Relaxed structures from a DFT study of these cases:
- an N vacancy with added F near the interface of HfO2 on GaN(0001)
- an N vacancy near the interface of HfO2 on GaN(0001)

They can include metastable forms and reference structures, such as a clean host or a free molecule. Learned potentials proposed many of the starting structures, and made any amorphous part.

A periodic cell (FGa75H4Hf36N74O73, charge +1, net moment 1 μB), relaxed in r2SCAN:
263
Lattice="11.4785 0 0 -0.4415 11.47 0 0.3635 -0.1144 23.3649" pbc="T T T"
N 8.905 2.587 0.013
N 5.778 3.396 0.04
N 6.72 0.418 0.074
N 0.565 1.596 0.116
N 2.557 3.996 0.112
N 10.942 4.731 0.11
N 4.878 6.394 0.108
N 10.26 7.875 0.075
N 0.989 10.26 0.112
N 7.999 5.645 0.25
N 1.842 7.043 0.182
N 7.008 8.638 0.209
N 4.164 9.348 0.206
N 3.65 0.986 0.306
N 9.326 10.927 0.303
Ga 10.691 2.908 0.745
Ga 4.368 4.577 0.71
Ga 0.55 8.441 0.713
Ga 8.826 9.077 0.707
Ga 8.478 0.839 0.783
Ga 5.383 1.633 0.83
Ga 7.546 3.792 0.755
Ga 1.233 5.271 0.792
Ga 9.818 6.118 0.809
Ga 5.84 10.085 0.845
Ga 2.791 10.598 0.75
Ga 2.232 2.209 0.864
Ga 6.629 6.859 0.946
Ga 3.559 7.618 0.917
Ga -0.346 11.394 0.962
N 8.451 0.749 2.743
N 10.652 2.984 2.733
N 7.558 3.806 2.729
N 4.432 4.567 2.701
N 0.497 8.387 2.709
N 8.869 9.127 2.712
N 2.719 10.658 2.744
N 5.359 1.533 2.768
N 2.251 2.238 2.796
N 1.332 5.305 2.752
N 9.752 6.098 2.762
N 6.646 6.848 2.845
N 3.564 7.613 2.833
N 5.81 9.965 2.796
N -0.391 11.408 2.859
Ga 6.69 0.267 3.418
Ga 3.595 0.968 3.393
Ga 0.482 1.74 3.432
Ga 8.88 2.524 3.388
Ga 5.78 3.321 3.377
Ga 2.682 4.039 3.368
Ga 11.049 4.78 3.372
Ga 7.997 5.575 3.419
Ga 4.872 6.321 3.43
Ga 1.775 7.093 3.394
Ga 10.207 7.888 3.375
Ga 7.12 8.657 3.41
Ga 4.041 9.412 3.409
Ga 0.966 10.135 3.415
Ga 9.295 10.901 3.4
N 3.583 0.96 5.349
N 5.777 3.289 5.335
N 2.692 4.022 5.322
N 11.041 4.786 5.333
N 10.193 7.87 5.347
N 6.672 0.222 5.364
N 0.472 1.735 5.375
N 8.86 2.505 5.352
N 7.974 5.572 5.373
N 4.883 6.331 5.375
N 1.784 7.08 5.364
N 7.11 8.628 5.373
N 4.021 9.378 5.367
N 0.931 10.134 5.375
N 9.302 10.904 5.357
Ga 1.341 5.269 5.929
Ga 8.436 0.714 5.999
Ga 5.347 1.497 5.973
Ga 2.251 2.236 5.964
Ga 10.621 3.007 5.996
Ga 7.539 3.782 5.993
Ga 4.447 4.547 5.979
Ga 9.744 6.089 5.979
Ga 6.646 6.851 6.014
Ga 3.555 7.6 5.997
Ga 0.468 8.357 6.014
Ga 8.871 9.131 6.025
Ga 5.783 9.902 5.997
Ga 2.698 10.648 5.998
Ga 11.069 11.412 5.988
N 5.355 1.482 7.922
N 2.25 2.209 7.913
N 4.446 4.547 7.925
N 1.32 5.195 7.881
N 9.725 6.093 7.941
N 5.767 9.887 7.947
N 11.067 11.412 7.946
N 8.436 0.687 7.955
N 10.611 2.989 7.961
N 7.534 3.774 7.955
N 6.622 6.851 7.986
N 3.529 7.581 7.98
N 0.468 8.334 7.999
N 8.874 9.127 7.994
N 2.688 10.628 7.951
Ga 3.593 0.95 8.532
Ga 2.713 3.974 8.539
Ga 1.763 6.98 8.502
Ga 6.664 0.194 8.577
Ga 0.49 1.72 8.57
Ga 8.841 2.469 8.57
Ga 5.749 3.271 8.57
Ga 11.002 4.791 8.553
Ga 7.964 5.574 8.573
Ga 4.85 6.311 8.622
Ga 7.096 8.646 8.624
Ga 4.015 9.369 8.608
Ga 0.915 10.15 8.582
Ga 9.325 10.907 8.648
Ga 10.174 7.845 8.655
N 6.691 0.214 10.523
N 3.629 0.956 10.455
N 0.508 1.782 10.544
N 8.834 2.466 10.543
N 5.725 3.294 10.513
N 2.739 3.957 10.496
N 10.962 4.827 10.54
N 7.947 5.579 10.527
N 0.889 10.276 10.527
N 4.815 6.319 10.607
N 10.166 7.852 10.645
N 7.088 8.675 10.578
N 4.063 9.436 10.568
N 9.348 10.927 10.628
F 1.914 7.788 10.669
Ga 1.344 5.229 10.809
Ga 10.607 3.023 11.048
Ga 7.492 3.772 11.035
Ga 5.374 1.494 11.123
Ga 2.331 2.191 11.11
Ga 6.647 6.88 11.105
Ga 2.695 10.691 11.122
Ga 8.414 0.673 11.198
Ga 11.531 0.049 11.289
Ga 4.419 4.514 11.337
Ga 9.654 6.083 11.341
Ga 3.757 7.726 11.331
Ga 0.264 8.668 11.27
Ga 5.789 9.978 11.292
Ga 8.815 9.158 11.358
O 1.715 5.826 12.431
O 5.451 1.322 12.935
O 10.562 2.839 12.912
O 7.477 3.664 12.894
O 6.458 6.92 12.943
H 8.859 9.211 12.909
O 2.634 10.841 12.943
O 2.505 1.997 12.973
O 0.381 0.115 13.148
O 8.334 0.623 13.135
O 9.156 6.142 13.141
O 3.489 7.888 13.148
O 0.625 8.678 13.066
O 4.67 4.379 13.197
O 5.715 9.953 13.151
Hf 8.8 2.483 13.916
Hf 1.609 7.065 13.881
Hf 0.708 2.072 13.969
Hf 3.985 0.872 14.058
Hf 6.711 5.214 14.075
Hf 5.258 8.13 14.227
Hf 1.194 10.241 14.382
O 0.031 6.017 14.7
Hf 7.022 11.088 14.747
O 1.641 3.671 14.755
O 5.066 6.23 14.817
O 6.956 8.994 14.995
O 8.782 4.162 15.052
Hf 3.922 4.497 15.138
Hf 9.546 6.13 15.078
O 10.37 1.93 15.327
O 2.565 6.044 15.385
O 2.897 10.771 15.37
O 5.641 0.365 15.524
O 1.383 0.959 15.499
O 1.5 8.368 15.544
O 7.781 1.727 15.594
O 3.981 2.35 15.594
O 5.925 4.071 15.708
O 7.559 6.328 15.678
O 11.224 10.082 15.751
O 8.65 10.731 15.937
O 4.274 8.53 16.086
Hf 0.842 4.836 16.216
O 9.75 7.825 16.357
Hf 11.022 0.292 16.64
Hf 7.929 8.849 16.707
Hf 6.018 2.176 16.75
O 10.209 5.028 16.828
Hf 9.363 3.071 16.908
Hf 4.242 10.469 16.869
O 2.671 4.208 17.035
Hf 2.958 7.257 17.01
O 6.318 10.19 17.118
Hf 2.465 2.086 17.154
O 0.295 3.19 17.249
O 4.578 5.758 17.185
Hf 0.052 8.611 17.187
Hf 6.657 5.525 17.425
O 0.805 6.51 17.447
O 7.511 3.509 17.555
O 3.591 0.491 17.857
O 2.05 8.935 17.946
O 1.019 0.917 17.988
O 9.897 1.443 18.019
O 6.809 7.549 17.951
O 10.66 10.23 18.149
O 4.441 2.782 18.202
O 6.185 0.9 18.345
Hf 10.444 5.794 18.748
O 8.487 5.942 18.651
O 8.247 9.534 18.694
Hf 3.773 4.684 18.794
O 4.494 9.857 18.85
O 3.089 6.69 19.018
O 10.714 7.757 19.108
Hf 11.57 2.289 19.189
O 5.814 4.911 19.241
Hf 6.458 10.557 19.159
O 2.055 3.167 19.291
O 10.197 3.848 19.386
Hf 4.416 1.078 19.703
Hf 7.883 7.603 19.766
Hf 2.917 8.964 19.762
Hf 9.732 10.492 19.912
O 8.432 0.182 20.4
O 11.391 0.625 20.399
O 6.488 8.954 20.495
O 2.513 10.74 20.502
O 5.629 2.487 20.712
O 5.823 0.044 20.774
O 10.018 5.975 20.937
O 1.472 7.97 20.919
O 3.875 4.701 20.957
O 1.286 5.274 20.972
O 9.123 8.728 20.956
O 4.085 7.905 21.07
O 2.895 1.598 21.16
O 11.618 2.926 21.233
O 7.988 3.495 21.179
Hf 6.146 4.405 21.152
O 6.901 6.453 21.184
O 11.247 9.876 21.192
Hf 10.94 7.845 21.28
Hf 2.092 3.445 21.449
Hf 7.202 1.348 21.504
Hf 2.706 6.478 21.516
Hf 1.466 -0.026 21.62
Hf 9.996 4.027 21.553
Hf 5.796 8.041 22.099
H 8.24 5.771 22.626
H 3.995 0.965 22.654
H 9.773 10.835 22.655

A periodic cell (FGa75H4Hf36N74O73, charge +2), relaxed in HSE06:
263
Lattice="11.4785 0 0 -0.4415 11.47 0 0.3635 -0.1144 23.3649" pbc="T T T"
N 8.917 2.605 0.034
N 5.775 3.419 0.047
N 6.722 0.435 0.077
N 0.572 1.619 0.134
N 2.557 4.013 0.123
N 10.947 4.737 0.124
N 4.867 6.418 0.136
N 10.262 7.881 0.084
N 0.986 10.273 0.123
N 1.841 7.052 0.22
N 7.009 8.65 0.213
N 4.161 9.36 0.219
N 3.649 1.008 0.316
N 7.999 5.655 0.259
N 9.329 10.944 0.31
Ga 4.368 4.592 0.723
Ga 0.546 8.453 0.726
Ga 8.83 9.09 0.709
Ga 8.482 0.855 0.791
Ga 5.384 1.652 0.833
Ga 10.698 2.923 0.773
Ga 7.546 3.804 0.762
Ga 1.23 5.277 0.816
Ga 9.819 6.123 0.816
Ga 5.844 10.101 0.846
Ga 2.79 10.62 0.754
Ga 2.233 2.225 0.888
Ga 3.557 7.638 0.947
Ga 6.635 6.87 0.952
Ga -0.345 11.418 0.967
N 8.454 0.764 2.75
N 7.556 3.815 2.739
N 4.427 4.575 2.715
N 0.498 8.4 2.724
N 8.872 9.142 2.712
N 2.719 10.682 2.745
N 5.358 1.547 2.774
N 2.251 2.259 2.82
N 10.657 3 2.761
N 1.333 5.318 2.777
N 9.758 6.102 2.771
N 6.654 6.86 2.848
N 5.817 9.983 2.792
N 3.567 7.629 2.861
N -0.39 11.428 2.865
Ga 6.693 0.285 3.416
Ga 3.595 0.988 3.405
Ga 8.882 2.537 3.396
Ga 5.779 3.333 3.386
Ga 2.68 4.056 3.393
Ga 11.055 4.793 3.398
Ga 8.002 5.582 3.42
Ga 4.884 6.325 3.423
Ga 1.775 7.106 3.405
Ga 10.201 7.896 3.368
Ga 7.122 8.671 3.404
Ga 4.047 9.442 3.396
Ga 0.967 10.157 3.407
Ga 9.3 10.915 3.402
Ga 0.485 1.753 3.454
N 5.772 3.299 5.349
N 10.181 7.874 5.337
N 4.03 9.418 5.347
N 6.676 0.24 5.362
N 3.577 0.983 5.367
N 0.479 1.747 5.404
N 8.865 2.516 5.363
N 2.682 4.045 5.36
N 11.057 4.797 5.371
N 7.985 5.573 5.374
N 4.903 6.324 5.364
N 1.791 7.097 5.395
N 7.111 8.639 5.366
N 0.932 10.158 5.364
N 9.309 10.914 5.361
Ga 3.604 7.63 5.925
Ga 8.441 0.722 5.997
Ga 5.347 1.505 5.979
Ga 2.252 2.258 5.996
Ga 10.622 3.013 6.011
Ga 7.538 3.788 5.994
Ga 4.443 4.553 5.994
Ga 1.343 5.286 5.972
Ga 9.746 6.096 5.986
Ga 6.662 6.856 5.998
Ga 0.444 8.394 5.968
Ga 8.87 9.141 6.018
Ga 5.792 9.921 5.982
Ga 2.693 10.665 5.995
Ga 11.073 11.421 6.001
N 5.347 1.482 7.931
N 9.73 6.086 7.949
N 3.609 7.616 7.885
N 0.438 8.364 7.946
N 5.779 9.9 7.931
N 8.441 0.686 7.951
N 2.248 2.26 7.965
N 10.618 2.995 7.982
N 7.524 3.77 7.958
N 4.422 4.547 7.952
N 1.334 5.293 7.997
N 6.645 6.847 7.967
N 8.879 9.127 7.984
N 2.674 10.64 7.951
N 11.078 11.407 7.967
Ga 1.824 7.118 8.239
Ga 3.582 0.959 8.539
Ga 6.669 0.197 8.571
Ga 0.49 1.712 8.583
Ga 8.832 2.464 8.564
Ga 5.739 3.268 8.571
Ga 2.689 4.029 8.608
Ga 11.002 4.796 8.572
Ga 7.968 5.564 8.571
Ga 4.878 6.317 8.581
Ga 7.1 8.646 8.6
Ga 4.028 9.395 8.567
Ga 0.911 10.13 8.609
Ga 9.325 10.903 8.646
Ga 10.167 7.841 8.655
F 2.096 7.304 10.165
N 6.673 0.183 10.517
N 3.595 0.939 10.464
N 8.791 2.421 10.535
N 5.692 3.268 10.516
N 7.932 5.54 10.523
N 7.081 8.658 10.549
N 4.03 9.404 10.531
N 0.508 1.706 10.558
N 2.659 4.045 10.645
N 10.912 4.745 10.558
N 4.846 6.287 10.556
N 10.137 7.799 10.634
N 0.903 10.063 10.566
N 9.346 10.9 10.624
Ga 10.562 2.917 11.031
Ga 7.469 3.741 11.039
Ga 5.357 1.46 11.119
Ga 2.31 2.165 11.143
Ga 1.185 5.098 11.087
Ga 6.653 6.867 11.074
Ga 2.674 10.647 11.135
Ga 8.397 0.627 11.207
Ga 3.762 7.678 11.219
Ga 8.819 9.127 11.328
Ga 5.772 9.94 11.259
Ga 11.113 11.394 11.286
Ga 4.455 4.52 11.357
Ga 9.616 6.051 11.363
Ga 0.301 8.395 11.367
O 0.952 6.556 12.088
O 5.444 1.329 12.926
O 10.521 2.808 12.896
O 7.46 3.657 12.899
O 6.43 6.923 12.904
H 8.84 9.171 12.885
O 2.484 1.985 12.992
O 3.433 7.7 13.034
O 2.65 10.838 12.951
O 0.377 0.122 13.136
O 8.312 0.602 13.145
O 5.647 9.903 13.107
O 4.644 4.429 13.209
O 9.082 6.095 13.166
O 0.588 8.801 13.15
Hf 8.769 2.468 13.924
Hf 1.563 7.152 13.927
Hf 0.66 2.068 13.975
Hf 3.99 0.886 14.06
Hf 6.763 5.256 14.059
Hf 5.228 8.134 14.177
Hf 1.164 10.328 14.39
O 1.535 3.734 14.637
O 0.039 6.026 14.681
O 5.134 6.249 14.837
Hf 7.027 11.072 14.781
O 6.922 8.976 14.973
O 8.803 4.147 15.06
Hf 9.562 6.122 15.097
Hf 3.989 4.525 15.19
O 10.352 1.909 15.325
O 2.581 6.044 15.326
O 2.887 10.813 15.378
O 5.638 0.366 15.523
O 1.361 0.973 15.5
O 1.503 8.373 15.528
O 7.779 1.707 15.604
O 3.981 2.367 15.59
O 5.977 4.071 15.695
O 7.595 6.337 15.692
O 11.234 10.081 15.786
O 8.638 10.695 15.939
O 4.241 8.535 16.03
Hf 0.852 4.818 16.197
O 9.755 7.818 16.366
Hf 11.008 0.281 16.66
Hf 7.897 8.798 16.694
Hf 6.027 2.167 16.754
O 10.228 5.026 16.827
Hf 9.377 3.07 16.911
Hf 4.233 10.459 16.858
O 2.664 4.185 16.992
Hf 2.95 7.244 16.988
O 4.565 5.697 17.146
O 6.311 10.172 17.094
Hf 2.476 2.063 17.172
O 0.299 3.176 17.233
Hf 0.051 8.604 17.208
Hf 6.656 5.497 17.415
O 0.838 6.509 17.397
O 7.52 3.497 17.559
O 3.593 0.479 17.868
O 6.775 7.519 17.944
O 2.058 8.915 17.931
O 1.017 0.906 17.989
O 9.9 1.442 18.021
O 4.441 2.774 18.193
O 10.645 10.218 18.163
O 6.177 0.877 18.335
O 8.49 5.952 18.654
O 8.227 9.495 18.682
Hf 3.76 4.671 18.795
Hf 10.437 5.785 18.757
O 4.489 9.83 18.831
O 3.113 6.682 18.978
O 10.793 7.731 19.106
Hf 6.446 10.534 19.146
Hf 11.57 2.274 19.189
O 5.806 4.905 19.226
O 2.068 3.156 19.278
O 10.204 3.836 19.375
Hf 4.419 1.062 19.705
Hf 7.829 7.591 19.767
Hf 2.92 8.923 19.757
Hf 9.719 10.466 19.916
O 8.422 0.15 20.388
O 11.381 0.606 20.401
O 6.469 8.945 20.502
O 2.504 10.699 20.498
O 5.637 2.465 20.712
O 5.826 0.027 20.759
O 10.059 5.945 20.934
O 1.493 7.934 20.942
O 9.128 8.676 20.916
O 3.897 4.68 20.956
O 1.337 5.25 20.997
Hf 6.152 4.382 21.139
O 4.087 7.876 21.074
O 2.892 1.57 21.152
O 11.627 2.92 21.224
O 7.994 3.464 21.183
O 6.879 6.438 21.203
O 11.235 9.856 21.196
Hf 10.952 7.827 21.279
Hf 7.204 1.324 21.491
Hf 2.104 3.428 21.462
Hf 1.468 -0.052 21.609
Hf 10.005 4.005 21.566
Hf 2.728 6.462 21.576
Hf 5.784 8.042 22.123
H 8.237 5.776 22.637
H 3.978 0.995 22.668
H 9.782 10.858 22.666

A periodic cell (FGa75H4Hf36N74O73, charge +2), relaxed in HSE06:
263
Lattice="11.4785 0 0 -0.4415 11.47 0 0.3635 -0.1144 23.3649" pbc="T T T"
N 8.897 2.584 0.043
N 6.711 0.42 0.093
N 0.563 1.607 0.133
N 5.761 3.403 0.057
N 2.542 4 0.129
N 10.936 4.722 0.13
N 4.856 6.402 0.147
N 10.252 7.867 0.099
N 0.979 10.259 0.132
N 1.829 7.035 0.213
N 6.995 8.632 0.224
N 4.149 9.344 0.221
N 3.637 0.994 0.323
N 7.985 5.641 0.275
N 9.314 10.929 0.325
Ga 4.352 4.578 0.73
Ga 0.538 8.439 0.733
Ga 8.816 9.074 0.721
Ga 8.467 0.84 0.809
Ga 5.371 1.638 0.842
Ga 10.681 2.91 0.774
Ga 7.533 3.791 0.772
Ga 1.218 5.265 0.821
Ga 9.806 6.107 0.824
Ga 2.78 10.606 0.759
Ga 2.223 2.215 0.895
Ga 3.538 7.622 0.948
Ga 5.83 10.084 0.853
Ga 6.622 6.855 0.968
Ga -0.355 11.402 0.968
N 7.541 3.808 2.749
N 4.412 4.569 2.723
N 0.481 8.392 2.731
N 8.851 9.133 2.722
N 8.436 0.757 2.764
N 5.344 1.539 2.782
N 2.236 2.252 2.826
N 10.638 2.995 2.763
N 1.317 5.311 2.784
N 9.74 6.093 2.78
N 5.798 9.971 2.801
N 2.706 10.671 2.75
N 6.635 6.851 2.864
N 3.547 7.619 2.862
N 11.071 11.423 2.866
Ga 6.674 0.273 3.426
Ga 3.581 0.978 3.406
Ga 8.866 2.531 3.406
Ga 5.764 3.326 3.39
Ga 2.664 4.051 3.4
Ga 11.039 4.788 3.404
Ga 7.985 5.576 3.435
Ga 4.862 6.321 3.436
Ga 1.758 7.098 3.413
Ga 10.182 7.887 3.373
Ga 7.101 8.663 3.418
Ga 4.029 9.426 3.406
Ga 0.952 10.152 3.406
Ga 9.281 10.906 3.405
Ga 0.466 1.75 3.452
N 5.758 3.297 5.349
N 10.153 7.871 5.343
N 6.656 0.23 5.372
N 3.564 0.975 5.364
N 0.454 1.755 5.398
N 8.849 2.517 5.375
N 2.665 4.045 5.367
N 11.04 4.802 5.379
N 7.964 5.575 5.392
N 4.875 6.328 5.38
N 1.765 7.098 5.402
N 7.083 8.635 5.382
N 4.008 9.4 5.358
N 0.912 10.164 5.361
N 9.282 10.912 5.362
Ga 8.418 0.722 6.004
Ga 5.333 1.505 5.977
Ga 2.234 2.249 5.981
Ga 10.605 3.024 6.021
Ga 7.519 3.787 6.004
Ga 4.432 4.552 5.998
Ga 1.327 5.29 5.982
Ga 9.727 6.095 6
Ga 6.633 6.854 6.018
Ga 3.57 7.621 5.96
Ga 0.417 8.4 5.959
Ga 8.842 9.141 6.021
Ga 5.762 9.914 6.003
Ga 2.68 10.656 5.991
Ga 11.046 11.429 5.983
N 11.479 -0.036 7.94
N 5.338 1.486 7.923
N 2.231 2.241 7.936
N 4.424 4.547 7.948
N 3.549 7.6 7.937
N 0.391 8.396 7.929
N 2.665 10.626 7.944
N 8.415 0.697 7.962
N 10.605 3.028 8
N 7.51 3.776 7.967
N 1.325 5.301 8.011
N 9.712 6.09 7.974
N 6.604 6.848 7.992
N 8.839 9.136 7.99
N 5.735 9.892 7.958
Ga 1.754 7.137 8.277
Ga 3.579 0.95 8.513
Ga 6.64 0.194 8.581
Ga 0.47 1.728 8.568
Ga 8.822 2.477 8.569
Ga 5.729 3.264 8.585
Ga 2.694 4.005 8.573
Ga 11.007 4.823 8.607
Ga 7.939 5.57 8.582
Ga 4.832 6.311 8.624
Ga 10.131 7.858 8.643
Ga 7.064 8.648 8.616
Ga 3.99 9.366 8.623
Ga 0.883 10.177 8.557
Ga 9.301 10.913 8.64
F 1.673 7.483 10.232
N 3.621 0.903 10.427
N 6.649 0.165 10.526
N 0.492 1.749 10.536
N 8.809 2.449 10.539
N 5.704 3.256 10.531
N 2.721 3.939 10.543
N 7.91 5.556 10.536
N 0.872 10.22 10.503
N 10.985 4.831 10.644
N 4.779 6.28 10.603
N 10.125 7.83 10.639
N 7.051 8.657 10.565
N 3.961 9.302 10.595
N 9.328 10.912 10.618
Ga 10.576 2.968 11.049
Ga 5.346 1.453 11.144
Ga 2.329 2.124 11.072
Ga 7.468 3.744 11.053
Ga 1.306 5.001 11.108
Ga 6.593 6.872 11.088
Ga 2.671 10.647 11.11
Ga 8.379 0.643 11.183
Ga 0.247 8.614 11.22
Ga 11.516 0.005 11.287
Ga 8.775 9.151 11.338
Ga 5.719 9.915 11.28
Ga 4.438 4.487 11.376
Ga 9.583 6.088 11.367
Ga 3.6 7.557 11.392
O 2.094 6.16 12.19
O 5.394 1.299 12.946
O 2.511 2.053 12.905
O 10.585 2.789 12.9
O 7.507 3.648 12.914
O 6.411 6.942 12.923
H 8.832 9.197 12.895
O 2.601 10.89 12.911
O 0.662 8.65 13.004
O 0.376 0.067 13.138
O 8.333 0.623 13.109
O 5.747 9.959 13.143
O 4.734 4.427 13.232
O 9.046 6.123 13.157
O 3.49 7.976 13.208
Hf 0.758 2.004 13.948
Hf 8.834 2.471 13.919
Hf 1.627 7.087 13.912
Hf 6.766 5.257 14.044
Hf 3.939 0.863 14.111
Hf 5.24 8.132 14.241
Hf 1.26 10.234 14.368
O 0.052 5.993 14.566
O 1.54 3.671 14.706
Hf 6.981 11.056 14.658
O 5.143 6.246 14.866
O 8.906 4.145 15.047
O 6.938 8.991 14.992
Hf 9.572 6.192 15.081
Hf 4.029 4.513 15.223
O 1.863 0.957 15.262
O 10.462 1.852 15.346
O 3.06 10.601 15.281
O 2.589 6.012 15.364
O 5.688 0.332 15.545
O 1.5 8.363 15.495
O 7.823 1.716 15.573
O 4.133 2.384 15.608
O 6.041 4.092 15.712
O 7.615 6.35 15.698
O -0.121 10.197 15.813
O 8.596 10.685 15.931
Hf 0.836 4.83 16.177
O 4.305 8.451 16.155
O 9.782 7.906 16.296
Hf 10.724 0.185 16.668
Hf 6.1 2.145 16.74
Hf 7.859 8.748 16.725
O 10.174 5.176 16.806
Hf 9.426 3.138 16.895
Hf 4.288 10.404 16.883
O 2.629 4.111 17.001
Hf 2.961 7.197 17.034
Hf 2.559 1.973 17.081
O 4.549 5.619 17.154
Hf 0.075 8.627 17.198
O 6.32 10.099 17.173
O 11.578 3.373 17.33
Hf 6.669 5.461 17.431
O 0.846 6.525 17.372
O 7.558 3.501 17.569
O 0.916 1.028 17.715
O 3.575 0.407 17.848
O 2.068 8.889 17.945
O 9.831 1.471 18.031
O 6.773 7.475 17.974
O 4.432 2.707 18.214
O 10.614 10.204 18.169
O 6.179 0.841 18.326
O 8.514 5.938 18.67
O 8.242 9.46 18.707
Hf 3.738 4.593 18.802
Hf 10.476 5.764 18.767
O 4.486 9.841 18.889
O 3.104 6.622 19.003
Hf 11.563 2.282 19.145
O 10.802 7.72 19.103
O 5.797 4.859 19.228
Hf 6.461 10.504 19.194
O 2.029 3.142 19.301
O 10.185 3.839 19.442
Hf 4.435 1.023 19.7
Hf 7.851 7.545 19.799
Hf 2.916 8.911 19.779
Hf 9.721 10.44 19.946
O 11.468 0.561 20.294
O 8.448 0.132 20.423
O 6.477 8.909 20.52
O 2.5 10.684 20.511
O 5.639 2.434 20.718
O 5.847 0.013 20.78
O 1.485 7.915 20.942
O 9.129 8.656 20.943
O 3.874 4.643 20.959
O 1.297 5.225 21.006
O 10.033 5.954 20.955
O 2.903 1.557 21.15
Hf 6.133 4.356 21.145
O 4.077 7.849 21.083
O 11.595 2.86 21.229
O 7.98 3.45 21.202
O 6.868 6.405 21.214
O 11.218 9.851 21.241
Hf 10.948 7.808 21.301
Hf 7.215 1.321 21.516
Hf 2.061 3.39 21.471
Hf 1.469 -0.053 21.611
Hf 9.994 3.995 21.565
Hf 2.713 6.424 21.563
Hf 5.772 8.015 22.137
H 3.969 0.987 22.674
H 8.221 5.757 22.652
H 9.762 10.836 22.68
